LDA gives the neutral magnesium vacancy in NiAs-type magnesium selenide (36-atom cell, Se-rich) (remark: doubtful: it includes the strain energy of another functional's geometry) a formation enthalpy of 1.83 eV.

MVS predicts that a film, in (110) orientation, of GaNi₂Zr (about 8 Å thick) has a work function of 3.84 eV.

PBEsol predicts that the (001) surface of ZrTiSb2 in P21 (11.0 Å film) has an E_surf of 1.61 J/m².

mBEEF predicts that a neutral titanium-on-niobium antisite defect (4-fold site) in Nb₂TiZnO₈ in P2 (24-atom cell) has a total spin moment per cell of 1 μ_B.